DFT results

Crystal & Space group & Case & Method & Remark & Result & experimental value \\
\hline
wurtzite zinc sulfide & - & - & DFT-r2SCAN & - & thermal expansion at 300 K (a) 7.5 ppm/K; thermal expansion at 300 K (b) 7.5 ppm/K; thermal expansion at 300 K (c) 6.6 ppm/K & linear thermal expansion coefficient = 6.2 10⁻⁶/K (wurtzite 2H, 298 K, average coefficient) \\
KLi₂BO₃ & Pnma & n-type carriers & HSE06 with spin–orbit coupling & - & highest power factor over relaxation time (300 K) 3.2 ×10¹⁰ W/(m K² s); highest power factor over relaxation time (600 K) 8.9 ×10¹⁰ W/(m K² s); highest power factor over relaxation time (900 K) 16 ×10¹⁰ W/(m K² s) & - \\
monoclinic potassium erbium tungstate & - & - & DFT-r2SCAN & - & isochoric specific heat at 298 K 0.321 J/(g K) & - \\
NaSmTiO4 & P4/nmm & - & DFT-r2SCAN & - & strongest infrared line 331 cm-1; strongest infrared line's intensity 2429 km/mol; total infrared intensity 7235 km/mol; highest polar longitudinal frequency 908 cm-1 & - \\
rock-salt tin telluride & Fm3̄m & - & r2SCAN+rVV10 & - & specific heat at 300 K 0.212 J/(g K) & - \\
Sr₄SbNTe & Cmcm & - & r2SCAN+rVV10 & - & rms displacement at 298 K (N, a) 0.085 Å; rms displacement at 298 K (N, b) 0.125 Å; rms displacement at 298 K (N, c) 0.084 Å; rms displacement at 298 K (Te, a) 0.110 Å; rms displacement at 298 K (Te, b) 0.096 Å; rms displacement at 298 K (Te, c) 0.110 Å & - \\
BaZrTeO₆ & P3̄1c & 600 K & DFT-r2SCAN & - & cubic forces at classical thermal displacements percent of harmonic 20; four phonon percent of heat carrying phonons scattering 14; tunnelling percent of conductivity 17 & - \\
LaCrOS₂ & Pnma & - & DFT-r2SCAN & - & rms displacement along one axis at 0 K (La) 0.034 Å; rms displacement along one axis at 0 K (Cr) 0.040 Å; rms displacement along one axis at 0 K (O) 0.055 Å; rms displacement along one axis at 0 K (S) 0.049 Å & - \\
β-BaZn₂P₂ & - & - & r2SCAN with spin–orbit coupling & The undoped crystal's own electrons and holes change the coefficient by 10 μV/K or more up to 10¹⁸ per cm³ at 300 K, up to 10¹⁹ at 600 K and up to 10²⁰ at 900 K, and the second set's often at heavier doping and lower temperature too. Those values, of which some even have their sign reversed, hang on the gap, and on giving electrons and holes the same relaxation time. r2SCAN usually makes a gap too narrow. HSE06 gives these bands a gap of 0.53 eV & undoped conductivity over relaxation time (300 K) 0.091 ×10¹⁸ per Ω m s; undoped conductivity over relaxation time (600 K) 0.85 ×10¹⁸ per Ω m s; undoped conductivity over relaxation time (900 K) 2.4 ×10¹⁸ per Ω m s & - \\
C6H11N9O10 & P21 & C 1s core level & DFT-HSE06 & - & binding energy from the valence band top 284.36 eV & - \\
potassium hexahydro-closo-hexaborate & Fm3̄m & n-type carriers & HSE06 with spin–orbit coupling & - & Seebeck coefficient at 900 K (doping 1e+18 per cm³) -804 μV/K; Seebeck coefficient at 900 K (doping 1e+19 per cm³) -606 μV/K; Seebeck coefficient at 900 K (doping 1e+20 per cm³) -410 μV/K; Seebeck coefficient at 900 K (doping 1e+21 per cm³) -227 μV/K & - \\
AgFe(CO₃)₂ & R3̄ & 300 K & r2SCAN+U & - & median speed (heat carriers along the worst direction) 1.7 km/s; median lifetime (heat carriers along the worst direction) 11 ps & - \\